the elementary step MoF6* → MoF5* + F* on the Si termination of tetragonal MoSi2(112) at 19.4 nm⁻² Mo precoverage (1.24 nm² cell) was studied in rev-vdW-DF2 (remark: this method missed its lab check on clean surfaces' barriers; an adsorbed state may be short-lived; further bonds break past the saddle), where its forward barrier E_a,fwd, referenced to the adsorbed reactant equals 0.06 eV.
Al(N(CH3)2)Cl2* → Al(N(CH3)2)Cl* + Cl* on the Al/Ru-terminated RuAl(110) surface was studied in r2SCAN+rVV10//rev-vdW-DF2 (remark: the same calculation in rev-vdW-DF2 missed its lab check; the slab's lower magnetic state isn't used), where its forward barrier E_a,fwd, referenced to the adsorbed reactant equals 0.24 eV and its transition-state energy relative to the gas-phase reactant equals -2.76 eV.
the reaction AlI3* → AlI2* + I* on Al-terminated θ-CuAl2(001) precovered with 2.2 Me-amd per nm² (1.83 nm² cell, Me-amd: N,N'-dimethylacetamidinate) was studied in RPBE//rev-vdW-DF2 (remark: the layer rearranges into a higher form than its reference, and a lower one may exist; the layer has a lower arrangement that the search missed), where its forward barrier E_a,fwd, referenced to the adsorbed reactant equals 0.64 eV.
CH3CH(CH3)OH* → CH3CH(CH3)O* + H* on Mo(110) precovered with 2.7 CH2CHCH2/nm² (1.12 nm² cell) was studied in rev-vdW-DF2 (remark: this method missed its lab check on clean surfaces' barriers; the barrier may be too high, as the path starts above the reactants' lowest state), where its forward barrier E_a,fwd, referenced to the adsorbed reactant equals 0.49 eV and its change in transition-state energy from the clean surface, with both energies relative to the gas equals 0.53 eV.
the reaction Ru(hfac)2(CO)2* → Ru(hfac)2(CO)* + CO* on Ru(0001) precovered with 13.2 Al per nm² (1.59 nm² cell, hfac: hexafluoroacetylacetonate) was studied in RPBE//rev-vdW-DF2 (remark: the surface itself rearranges; an adsorbed state may be short-lived; the search may have missed a lower arrangement of the layer), where its forward barrier E_a,fwd, referenced to the adsorbed reactant equals 0.40 eV.
the reaction Ir(CH2CHCH2)(CO)2* → Ir(CO)2* + CH2CHCH2* on Ir(100) was studied in r2SCAN+rVV10//rev-vdW-DF2 (remark: the same calculation in rev-vdW-DF2 missed its lab check), where its forward barrier E_a,fwd, referenced to the adsorbed reactant equals 0.05 eV.
the reaction cyclo[CH(SiCl3)CHCHCHCH]* → cyclo[CH(SiCl2)CHCHCHCH]* + Cl* on Si/Ti-terminated C54-TiSi2(131) (axes a < b < c) was studied in rev-vdW-DF2 (remark: this method missed its lab check), where its forward barrier E_a,fwd, referenced to the adsorbed reactant equals 0.49 eV and its transition-state energy relative to the gas-phase reactant equals -1.41 eV.
the reaction Al(N(CH3)3)* → Al* + N(CH3)3* on Al/Cu-terminated η2-CuAl(001) (axes b < c < a) was studied in r2SCAN+rVV10//rev-vdW-DF2 (remark: the same calculation in rev-vdW-DF2 missed its lab check), where its forward barrier E_a,fwd, referenced to the adsorbed reactant equals 0.88 eV.